Simulation summary

formula  case  method  remark  quadrupole coupling C_Q of ¹⁷O [MHz]
InGaZnO4 in the amorphous phase  O atom (bonded to 3 In and 1 Zn; 2.58 Å from the defect) at an O vacancy holding one H (charge +1; as H on metal; the missing O was bonded to 2 In and 2 Zn; nearest metals In at 2.0 Å, Zn at 2.2 Å, Zn at 2.2 Å, In at 2.6 Å and Zn at 3.2 Å)  LAK on r2SCAN geometries  such values missed their lab check; a learned potential made the glass; the sign means little, as η is near 1  2.40